Relaxed structures from a DFT study of a Si dangling bond (backed by two Si and one O) near the interface of SiO2 on Si(001)

They can include metastable forms and reference structures, such as a clean host or a free molecule. Learned potentials proposed many of the starting structures, and made any amorphous part.

A reaction's end (ClH7O87Si166), relaxed in r2SCAN:
261
Lattice="12.1738 0 0 0 12.1738 0 -0.3008 0.1299 29.8115" pbc="T T T"
O 5.98 6.07 0.093
Si 9.367 11.236 0.123
O 3.822 1.386 0.204
Si 2.468 8.939 0.407
Si 2.274 0.92 0.544
O 10.43 10.077 0.48
Si 4.491 5.553 0.631
Si 11.734 7.67 0.623
Si 7.123 10.56 0.629
Si 5.301 1.923 0.685
Si 11.921 3.901 0.721
Si 7.468 6.614 0.662
Si 9.573 3.279 0.882
O 9.895 0.295 1.015
Si 2.335 10.977 1.676
Si 3.528 7.336 1.823
Si 6.125 0.081 1.913
Si 1.129 2.433 1.946
Si 7.214 8.582 1.927
Si 10.921 9.421 1.923
Si 8.427 4.962 2.022
Si 12.115 5.861 1.97
Si 4.832 3.736 2.059
Si 9.675 1.393 2.212
Si 4.187 11.561 3.137
Si 5.336 8.008 3.234
Si 0.527 10.414 3.157
Si 2.933 3.142 3.307
Si 1.773 6.637 3.252
Si 9.05 9.089 3.324
Si 7.816 0.689 3.422
Si 11.594 1.782 3.443
Si 6.655 4.283 3.396
Si 10.261 5.552 3.373
Si 1.138 8.549 4.534
Si 3.559 1.221 4.551
Si 6.006 6.178 4.629
Si 4.767 9.807 4.617
Si 10.889 3.679 4.683
Si 2.377 4.918 4.714
Si 9.667 7.339 4.747
Si 8.455 10.962 4.656
Si -0.036 12.109 4.713
Si 7.216 2.482 4.774
Si 1.793 0.61 6.005
Si 5.345 1.837 6.008
Si 0.533 4.306 6.035
Si 4.216 5.532 6.026
Si 7.816 6.734 6.042
Si 11.534 7.972 6.007
Si 2.945 9.159 5.96
Si 6.609 10.37 5.998
Si 10.272 11.557 6.035
Si 9.076 3.072 6.064
Si 9.679 1.23 7.384
Si 1.157 2.456 7.354
Si 4.792 3.681 7.367
Si 8.44 4.902 7.395
Si -0.06 6.137 7.376
Si 3.586 7.36 7.363
Si 7.224 8.559 7.389
Si 10.891 9.757 7.405
Si 2.374 10.969 7.368
Si 6.001 12.198 7.363
Si 7.834 0.642 8.722
Si 11.505 1.861 8.725
Si 2.972 3.082 8.722
Si 6.615 4.276 8.744
Si 10.28 5.524 8.727
Si 1.769 6.731 8.725
Si 5.413 7.939 8.747
Si 0.544 10.397 8.74
Si 4.191 11.576 8.732
Si 9.054 9.148 8.758
Si -0.064 0.058 10.095
Si 3.584 1.252 10.074
Si 7.242 2.463 10.101
Si 10.905 3.697 10.084
Si 2.39 4.907 10.087
Si 6.007 6.098 10.119
Si 9.647 7.305 10.114
Si 1.14 8.552 10.071
Si 4.819 9.767 10.092
Si 8.445 11.001 10.089
Si 1.761 0.668 11.448
Si 5.405 1.853 11.443
Si 9.072 3.11 11.448
Si 0.579 4.293 11.437
Si 11.49 7.926 11.429
Si 2.984 9.128 11.401
Si 10.272 11.632 11.437
Si 4.188 5.492 11.498
Si 7.832 6.689 11.5
Si 6.625 10.408 11.461
Si 10.846 9.765 12.738
Si 2.383 10.96 12.704
Si 6.013 0.065 12.835
Si 9.684 1.302 12.802
Si 1.203 2.503 12.844
Si 4.816 3.646 12.847
Si -0.022 6.109 12.788
Si 3.558 7.344 12.825
Si 7.209 8.562 12.787
Si 8.454 4.868 12.905
Si 0.567 10.278 13.997
Si 9.014 9.223 14.121
Si 4.138 11.574 14.119
Si 7.847 0.773 14.174
Si 11.517 1.919 14.154
Si 10.37 5.513 14.165
Si 1.762 6.692 14.218
Si 5.385 7.983 14.151
Si 3.037 3.03 14.269
Si 6.594 4.228 14.277
Si 0.008 12.138 15.254
Si 9.733 7.404 15.419
Si 5.987 6.17 15.483
Si 1.103 8.54 15.522
Si 4.786 9.798 15.517
Si 8.38 11.093 15.463
Si 3.579 1.135 15.617
Si 10.942 3.705 15.609
Si 2.494 4.902 15.6
Si 7.161 2.414 15.775
Si 10.43 11.399 16.528
Si 7.953 6.61 16.647
Si 1.776 0.107 16.766
Si 11.308 8.434 16.837
Si 2.86 9.371 16.809
Si 6.422 10.947 16.772
Si 8.93 3.584 16.894
Si 0.673 4.325 16.935
Si 5.518 1.059 16.979
Si 4.304 5.576 17
O 8.339 5.097 17.132
O 10.826 9.96 17.156
O 2.327 10.838 17.318
O 0.325 5.744 17.648
H 4.785 4.345 17.699
O 10.462 0.313 17.837
O 7.852 7.623 17.918
O 1.136 0.761 18.147
O 6.759 10.085 18.128
O 1.068 3.343 18.186
O 3.09 8.444 18.155
H 11.321 0.483 18.265
H 9.383 0.533 18.351
O 9.399 3.222 18.42
O 11.402 7.894 18.375
Cl 7.911 0.609 18.595
Si 4.121 7.277 18.658
Si 6.994 8.65 18.816
Si 11.727 6.41 18.9
Si 1.555 2.062 19.033
O 5.533 7.997 19.012
Si 4.622 1.309 19.212
O 3.16 2.079 19.232
O 10.355 5.624 19.191
Si 9.687 4.23 19.659
O 4.365 11.98 19.825
O 3.667 6.654 20.099
O 5.59 2.119 20.237
O 0.519 6.464 20.179
O 7.823 8.855 20.186
O 0.73 1.943 20.424
O 8.341 4.587 20.45
O 10.777 3.477 20.555
H 2.134 11.021 20.564
O 6.03 5.741 20.795
O 10.54 0.904 21.148
Si 3.467 11.383 21.055
Si 11.51 2.216 21.209
O 8.653 11.185 21.172
O 8.005 1.594 21.285
Si 4.635 6.341 21.373
H 2.147 8.542 21.375
Si 7.215 4.942 21.534
Si 8.086 9.715 21.532
Si 6.502 2.072 21.578
Si 9.07 0.466 21.712
Si 0.571 6.961 21.713
O 4.138 10.056 21.693
O 11.341 7.704 22.023
O 1.838 7.912 22.029
O 3.331 0.331 22.214
O 6.607 3.576 22.163
O 5.005 7.674 22.201
O 3.955 5.211 22.307
O 6.675 9.795 22.307
O 9.178 9.04 22.497
Si 5.193 9.225 22.59
O 5.826 1.09 22.684
O 11.782 2.64 22.746
O 0.712 5.657 22.654
O 7.772 5.86 22.75
Si 4.297 1.127 23.233
O 3.826 2.665 23.189
O 9.953 4.558 23.193
Si 10.388 8.255 23.197
O 9.038 0.457 23.328
Si 3.837 4.22 23.578
Si 8.951 5.656 23.839
Si 10.981 3.505 23.863
O 9.758 7.034 24.067
Si 1.041 5.301 24.19
O 11.274 9.164 24.215
O 4.955 9.412 24.191
O 2.423 4.503 24.298
O 11.316 0.248 24.474
Si 9.857 0.92 24.623
O 4.23 0.435 24.7
O 5.012 4.492 24.668
O 10.072 2.515 24.753
O -0.124 4.322 24.761
O 1.117 6.669 25.028
O 1.697 11.971 24.992
O 4.798 7.033 25.121
O 8.383 5.128 25.249
Si 5.42 8.488 25.443
O 7.047 8.485 25.592
Si 0.22 12.151 25.629
Si 4.931 5.6 25.847
Si 11.163 9.377 25.828
Si 3.084 12.264 25.788
O 9.093 0.441 25.938
O 9.569 9.419 26.081
O -0.264 10.746 26.313
Si 1.102 7.377 26.478
O 2.244 8.525 26.504
O 0.312 1.315 26.58
O 11.845 8.133 26.63
Si 8.056 9.258 26.608
O 2.909 1.389 26.749
Si 7.746 5.067 26.726
O 6.267 5.716 26.737
O 3.662 5.248 26.763
O 7.443 10.747 26.806
O 3.318 10.998 26.759
O 4.81 8.95 26.875
O 7.475 3.539 27.164
Si 8.271 12.081 27.195
Si 3.321 9.464 27.26
Si 1.554 1.927 27.468
O 1.742 3.548 27.62
O 1.371 6.207 27.588
O 8.724 5.871 27.745
O 7.262 1.023 27.762
Si 2.466 5.008 27.81
O 8.16 8.466 28.012
Si 7.289 2.511 28.391
O 9.314 11.704 28.369
Si 8.736 7.147 28.778
O 3.03 9.358 28.85
O 1.267 1.209 28.894
H -0.154 4.27 29.124
O 5.895 2.621 29.228
H 6.046 10.475 29.19
O 8.566 2.788 29.338
O 3.154 5.161 29.272
O 10.267 7.418 29.311
O 0.672 8.452 29.807

A reaction's end (ClH7O87Si166), relaxed in r2SCAN:
261
Lattice="12.1738 0 0 0 12.1738 0 -0.3008 0.1299 29.8115" pbc="T T T"
O 5.981 6.064 0.095
Si 9.372 11.242 0.113
O 3.818 1.376 0.215
Si 2.477 8.949 0.403
Si 2.266 0.914 0.531
O 10.427 10.076 0.476
Si 4.492 5.545 0.632
Si 11.745 7.672 0.624
Si 7.126 10.561 0.623
Si 5.293 1.909 0.708
Si 11.915 3.901 0.722
Si 7.469 6.617 0.661
Si 9.569 3.274 0.889
O 9.895 0.292 1.02
Si 2.328 10.976 1.68
Si 3.529 7.334 1.819
Si 6.12 0.067 1.925
Si 1.121 2.426 1.939
Si 7.21 8.584 1.926
Si 10.919 9.421 1.92
Si 8.421 4.961 2.022
Si 12.113 5.861 1.972
Si 4.827 3.731 2.067
Si 9.671 1.387 2.219
Si 4.179 11.551 3.143
Si 5.333 8.003 3.235
Si 0.521 10.411 3.16
Si 2.923 3.133 3.308
Si 1.773 6.634 3.251
Si 9.048 9.085 3.324
Si 7.811 0.681 3.43
Si 11.591 1.777 3.445
Si 6.652 4.279 3.401
Si 10.256 5.549 3.374
Si 1.13 8.541 4.536
Si 3.55 1.213 4.555
Si 5.999 6.172 4.634
Si 4.756 9.795 4.625
Si 10.882 3.674 4.684
Si 2.369 4.91 4.715
Si 8.448 10.953 4.663
Si -0.043 12.103 4.717
Si 7.21 2.476 4.78
Si 9.658 7.334 4.751
Si 1.784 0.601 6.011
Si 5.335 1.827 6.011
Si 0.525 4.3 6.038
Si 4.207 5.521 6.03
Si 11.527 7.963 6.011
Si 2.934 9.147 5.966
Si 6.599 10.361 6.004
Si 10.265 11.549 6.04
Si 9.07 3.066 6.068
Si 7.806 6.728 6.051
Si 9.671 1.222 7.389
Si 1.145 2.448 7.359
Si 4.778 3.667 7.372
Si 8.432 4.894 7.403
Si -0.071 6.127 7.383
Si 3.57 7.345 7.37
Si 7.209 8.551 7.4
Si 10.881 9.748 7.41
Si 2.36 10.957 7.374
Si 5.987 12.188 7.37
Si 7.824 0.631 8.724
Si 11.496 1.85 8.733
Si 2.957 3.071 8.73
Si 6.602 4.26 8.745
Si 10.272 5.513 8.739
Si 1.756 6.717 8.738
Si 0.531 10.386 8.749
Si 4.173 11.566 8.739
Si 5.392 7.93 8.757
Si 9.045 9.137 8.764
Si -0.074 0.047 10.107
Si 3.561 1.239 10.084
Si 7.232 2.449 10.105
Si 10.896 3.683 10.097
Si 2.371 4.89 10.103
Si 5.987 6.079 10.117
Si 9.637 7.295 10.125
Si 1.123 8.539 10.082
Si 4.788 9.758 10.104
Si 8.436 10.991 10.091
Si 5.389 1.839 11.439
Si 11.48 7.912 11.448
Si 2.95 9.128 11.426
Si 10.26 11.622 11.445
Si 1.743 0.657 11.475
Si 9.06 3.092 11.457
Si 0.565 4.268 11.463
Si 4.171 5.484 11.507
Si 7.813 6.661 11.491
Si 6.611 10.391 11.452
Si 10.836 9.76 12.749
Si 9.679 1.289 12.817
Si 4.803 3.63 12.844
Si -0.04 6.087 12.806
Si 3.532 7.338 12.836
Si 7.179 8.53 12.764
Si 2.34 10.953 12.75
Si 5.995 12.219 12.822
Si 1.18 2.479 12.889
Si 8.441 4.851 12.909
Si 8.988 9.174 14.082
Si 0.511 10.31 14.069
Si 4.139 11.547 14.124
Si 7.828 0.745 14.159
Si 11.489 1.903 14.214
Si 10.35 5.486 14.184
Si 1.743 6.675 14.233
Si 5.366 7.976 14.151
Si 3.044 3.007 14.283
Si 6.573 4.222 14.274
Si 9.711 7.387 15.412
Si 8.336 11.025 15.398
Si -0.074 12.147 15.394
Si 5.963 6.166 15.478
Si 1.072 8.527 15.533
Si 4.771 9.778 15.542
Si 3.589 1.096 15.622
Si 2.505 4.883 15.605
Si 10.911 3.701 15.662
Si 7.151 2.395 15.751
Si 7.922 6.623 16.637
Si 10.285 11.363 16.604
Si 1.782 0.095 16.812
Si 11.273 8.415 16.839
Si 2.833 9.34 16.819
Si 6.427 10.929 16.78
Si 8.864 3.58 16.913
Si 0.682 4.32 16.935
Si 5.537 1.054 16.993
Si 4.305 5.578 17.019
O 8.281 5.101 17.106
O 10.761 9.923 17.199
O 2.315 10.807 17.32
O 0.4 5.778 17.608
H 4.804 4.345 17.702
O 7.826 7.656 17.898
Cl 9.889 0.384 18.227
O 1.279 0.757 18.212
O 1.046 3.347 18.198
O 3.059 8.412 18.158
O 6.856 10.174 18.182
O 11.369 7.859 18.383
O 9.139 3.194 18.476
Si 4.126 7.291 18.676
Si 7.005 8.691 18.825
Si 11.728 6.356 18.856
O 10.378 5.5 19.013
O 5.519 8.079 18.987
Si 1.591 2.092 19.054
Si 4.622 1.358 19.2
O 3.203 2.191 19.249
Si 9.655 4.199 19.637
H 11.555 9.584 19.711
O 4.356 12.03 19.798
O 3.706 6.648 20.115
O 5.647 2.148 20.178
O 0.438 6.369 20.182
O 7.834 8.846 20.2
H 11.663 10.929 20.438
O 0.784 1.972 20.456
O 10.749 3.402 20.483
O 8.43 4.718 20.519
O 11.889 9.997 20.517
H 2.153 11.043 20.569
O 6.062 5.741 20.823
Si 3.481 11.416 21.046
O 8.029 1.494 21.08
O 10.618 0.865 21.215
Si 11.542 2.214 21.201
O 8.718 11.159 21.191
Si 4.672 6.362 21.393
H 1.239 9.003 21.446
Si 6.568 2.041 21.505
Si 8.113 9.7 21.549
Si 7.251 4.955 21.571
Si 9.11 0.459 21.695
Si 0.515 6.965 21.683
O 4.208 10.136 21.7
O 1.572 8.173 21.822
O 6.727 3.524 22.128
O 11.196 7.443 22.081
O 3.353 0.389 22.186
O 5.025 7.712 22.195
O 6.71 9.813 22.326
O 4.008 5.244 22.35
O 9.176 9.002 22.52
O 5.88 1.067 22.614
O 0.948 5.721 22.616
Si 5.216 9.262 22.594
O 11.794 2.708 22.718
O 7.725 5.849 22.835
Si 4.36 1.138 23.2
O 3.938 2.688 23.185
O 9.952 4.6 23.211
Si 10.352 8.182 23.229
O 9.006 0.591 23.305
Si 3.903 4.232 23.604
Si 11.011 3.56 23.852
Si 8.925 5.65 23.902
Si 1.139 5.333 24.165
O 9.673 7.05 24.183
O 11.299 9.101 24.182
O 4.97 9.431 24.197
O 2.482 4.474 24.327
O 11.304 0.254 24.441
Si 9.867 0.973 24.611
O 4.269 0.438 24.666
O -0.078 4.4 24.703
O 5.072 4.514 24.697
O 10.144 2.556 24.771
O 1.716 11.998 24.933
O 1.208 6.69 25.02
O 4.807 7.054 25.145
O 8.387 5.06 25.295
Si 5.438 8.511 25.45
O 7.067 8.498 25.586
Si 0.237 12.154 25.575
Si 3.103 12.276 25.741
Si 11.196 9.36 25.79
O 9.099 0.483 25.922
Si 4.959 5.624 25.872
O 9.605 9.43 26.058
O -0.223 10.734 26.244
O 0.329 1.304 26.549
Si 1.14 7.379 26.475
O 2.273 8.532 26.524
O 11.876 8.125 26.61
Si 8.093 9.261 26.59
O 2.924 1.398 26.708
O 3.317 11.013 26.722
Si 7.746 5.058 26.767
O 3.69 5.249 26.779
O 6.291 5.758 26.769
O 7.484 10.752 26.79
O 4.835 8.986 26.883
O 7.433 3.54 27.204
Si 8.295 12.095 27.183
Si 3.341 9.491 27.261
Si 1.57 1.92 27.44
O 1.754 3.542 27.606
O 1.388 6.202 27.582
O 7.267 1.015 27.764
Si 2.479 5 27.808
O 8.741 5.851 27.775
O 8.196 8.462 27.991
Si 7.281 2.494 28.413
O 9.336 11.722 28.363
Si 8.75 7.149 28.781
O 1.285 1.199 28.867
O 3.042 9.401 28.853
H -0.159 4.267 29.124
H 6.044 10.476 29.187
O 5.892 2.593 29.253
O 8.566 2.77 29.348
O 3.154 5.146 29.278
O 10.279 7.418 29.315
O 0.683 8.454 29.804

A reaction's end (ClH7O87Si166), relaxed in r2SCAN:
261
Lattice="12.1738 0 0 0 12.1738 0 -0.3008 0.1299 29.8115" pbc="T T T"
O 0.975 8.322 -0.001
O 5.983 6.07 0.094
Si 9.367 11.232 0.137
O 3.824 1.384 0.208
Si 2.47 8.939 0.411
Si 2.276 0.92 0.548
O 10.43 10.073 0.49
Si 4.495 5.554 0.634
Si 11.737 7.668 0.627
Si 7.123 10.558 0.637
Si 5.302 1.923 0.69
Si 11.924 3.897 0.724
Si 7.471 6.616 0.663
Si 9.576 3.278 0.887
O 9.897 0.291 1.025
Si 2.336 10.975 1.679
Si 3.53 7.335 1.827
Si 6.125 0.08 1.917
Si 7.214 8.58 1.932
Si 10.924 9.415 1.932
Si 1.13 2.431 1.951
Si 8.428 4.963 2.022
Si 12.117 5.858 1.971
Si 4.833 3.736 2.061
Si 9.675 1.393 2.219
Si 4.187 11.558 3.14
Si 5.337 8.005 3.239
Si 0.529 10.411 3.162
Si 2.934 3.139 3.31
Si 1.775 6.633 3.253
Si 9.051 9.084 3.329
Si 7.816 0.686 3.427
Si 11.595 1.78 3.447
Si 6.657 4.282 3.397
Si 10.262 5.549 3.374
Si 1.14 8.543 4.536
Si 3.558 1.217 4.554
Si 6.006 6.174 4.632
Si 4.767 9.803 4.621
Si 10.889 3.676 4.685
Si 2.378 4.914 4.716
Si 8.454 10.958 4.66
Si -0.036 12.104 4.716
Si 7.216 2.48 4.777
Si 9.667 7.334 4.75
Si 1.793 0.604 6.008
Si 5.345 1.832 6.01
Si 0.534 4.3 6.036
Si 4.216 5.525 6.029
Si 7.816 6.728 6.045
Si 11.536 7.965 6.008
Si 2.946 9.152 5.962
Si 6.609 10.366 6.001
Si 10.273 11.551 6.036
Si 9.076 3.068 6.066
Si 9.68 1.225 7.384
Si 1.155 2.449 7.355
Si 4.79 3.674 7.371
Si 8.44 4.897 7.399
Si -0.06 6.129 7.376
Si 3.585 7.352 7.365
Si 7.225 8.553 7.39
Si 10.892 9.75 7.405
Si 2.372 10.961 7.37
Si 6 12.193 7.366
Si 7.835 0.636 8.721
Si 11.504 1.853 8.726
Si 2.97 3.073 8.723
Si 6.614 4.268 8.747
Si 10.281 5.516 8.729
Si 1.767 6.722 8.726
Si 5.413 7.931 8.746
Si 0.542 10.388 8.742
Si 4.188 11.568 8.733
Si 9.057 9.139 8.757
Si -0.065 0.049 10.097
Si 3.579 1.242 10.075
Si 7.244 2.455 10.102
Si 10.904 3.688 10.085
Si 2.384 4.896 10.087
Si 6.006 6.091 10.12
Si 9.649 7.296 10.116
Si 1.134 8.54 10.073
Si 4.814 9.756 10.09
Si 8.45 10.993 10.084
Si 5.404 1.84 11.437
Si 0.574 4.28 11.441
Si 11.487 7.916 11.438
Si 2.978 9.117 11.399
Si 6.629 10.394 11.447
Si 10.271 11.625 11.438
Si 1.757 0.659 11.454
Si 9.074 3.099 11.452
Si 4.183 5.483 11.493
Si 7.835 6.676 11.499
Si 10.846 9.761 12.741
Si 2.373 10.944 12.704
Si 9.692 1.295 12.808
Si 4.814 3.635 12.835
Si -0.031 6.092 12.794
Si 3.542 7.33 12.823
Si 7.218 8.554 12.776
Si 6.022 12.22 12.819
Si 1.192 2.491 12.852
Si 8.458 4.857 12.909
Si 0.557 10.286 14.011
Si 5.39 7.955 14.123
Si 9.012 9.223 14.121
Si 4.149 11.552 14.095
Si 7.849 0.751 14.165
Si 11.518 1.901 14.18
Si 10.366 5.497 14.185
Si 1.747 6.678 14.227
Si 3.04 3.018 14.256
Si 6.589 4.215 14.267
Si -0.003 12.125 15.296
Si 9.726 7.405 15.418
Si 5.982 6.156 15.47
Si 1.059 8.528 15.522
Si 4.752 9.745 15.487
Si 8.41 11.093 15.47
Si 3.581 1.109 15.578
Si 10.931 3.687 15.637
Si 2.492 4.881 15.598
Si 7.147 2.394 15.753
Si 7.944 6.606 16.633
Si 10.432 11.465 16.637
Si 6.385 10.917 16.676
Si 1.805 0.095 16.768
Si 2.829 9.333 16.789
Si 8.895 3.567 16.893
Si 0.676 4.307 16.944
Si 11.263 8.458 16.86
Si 5.488 1.055 16.968
Si 4.307 5.565 16.991
O 8.322 5.091 17.122
O 10.768 9.969 17.204
O 2.349 10.81 17.285
O 0.356 5.752 17.625
H 4.802 4.344 17.697
O 10.61 0.429 17.792
O 7.827 7.636 17.902
O 3.055 8.411 18.14
O 6.818 10.154 18.129
O 1.355 0.755 18.179
O 1.06 3.341 18.205
O 9.232 3.163 18.448
O 11.352 7.861 18.379
H 9.928 0.528 18.468
Si 4.118 7.276 18.637
H 7.534 11.439 18.746
Cl 7.875 0.553 18.755
Si 6.989 8.666 18.805
Si 11.71 6.372 18.869
O 5.505 8.071 18.967
Si 1.594 2.075 19.054
O 10.359 5.531 19.106
Si 4.62 1.368 19.229
O 3.2 2.198 19.31
Si 9.654 4.181 19.645
O 4.363 12.034 19.836
O 3.689 6.656 20.085
O 5.649 2.14 20.23
O 0.473 6.42 20.17
O 7.806 8.896 20.177
O 0.751 1.93 20.434
O 10.747 3.406 20.51
O 8.36 4.619 20.484
H 2.144 11.033 20.565
O 6.048 5.777 20.807
Si 3.471 11.41 21.059
O 10.55 0.868 21.203
Si 11.52 2.183 21.195
O 8.611 11.201 21.199
O 8.036 1.625 21.344
H 2.098 8.54 21.27
Si 4.636 6.351 21.375
Si 6.519 2.097 21.599
Si 7.223 4.969 21.555
Si 8.082 9.713 21.553
Si 0.563 6.948 21.689
O 4.172 10.092 21.685
Si 9.076 0.464 21.765
O 11.339 7.686 22.027
O 1.828 7.92 21.951
O 3.329 0.343 22.231
O 6.608 3.603 22.179
O 4.974 7.688 22.207
O 3.962 5.213 22.301
O 6.684 9.761 22.343
O 9.199 9.04 22.483
O 0.74 5.662 22.646
Si 5.182 9.233 22.603
O 5.829 1.106 22.686
O 11.787 2.662 22.72
O 7.771 5.885 22.776
Si 4.301 1.139 23.243
O 3.831 2.676 23.2
O 9.962 4.584 23.183
Si 10.402 8.256 23.202
O 9.026 0.421 23.377
Si 3.846 4.232 23.581
Si 10.988 3.518 23.84
Si 8.961 5.669 23.852
O 9.761 7.051 24.085
Si 1.051 5.31 24.186
O 11.287 9.173 24.21
O 4.938 9.423 24.201
O 2.437 4.521 24.307
O 11.331 0.268 24.475
Si 9.87 0.93 24.642
O 4.244 0.446 24.711
O 10.07 2.529 24.724
O -0.116 4.327 24.746
O 5.026 4.507 24.665
O 1.117 6.681 25.021
O 1.711 11.98 24.997
O 4.802 7.044 25.127
O 8.404 5.124 25.259
Si 5.421 8.5 25.449
O 7.05 8.502 25.587
Si 0.234 12.162 25.63
Si 4.942 5.609 25.849
Si 11.173 9.387 25.824
Si 3.096 12.271 25.797
O 9.132 0.473 25.977
O 9.579 9.427 26.072
O -0.256 10.756 26.308
Si 1.111 7.386 26.473
O 2.254 8.532 26.5
O 0.323 1.325 26.582
O 11.855 8.144 26.629
Si 8.066 9.268 26.601
Si 7.757 5.069 26.732
O 6.283 5.728 26.733
O 2.919 1.396 26.758
O 3.678 5.249 26.768
O 7.46 10.761 26.795
O 3.327 11.005 26.766
O 4.818 8.957 26.885
O 7.475 3.543 27.171
Si 8.285 12.09 27.208
Si 3.327 9.469 27.265
Si 1.563 1.935 27.474
O 1.75 3.555 27.621
O 1.382 6.213 27.58
O 7.265 1.025 27.77
Si 2.475 5.014 27.81
O 8.732 5.872 27.752
O 8.169 8.47 28.002
Si 7.291 2.514 28.397
O 9.317 11.699 28.385
Si 8.74 7.154 28.778
O 1.27 1.215 28.898
O 3.03 9.359 28.853
H -0.152 4.265 29.126
O 5.897 2.623 29.233
H 6.052 10.474 29.193
O 8.57 2.787 29.341
O 3.156 5.167 29.274
O 10.27 7.424 29.313
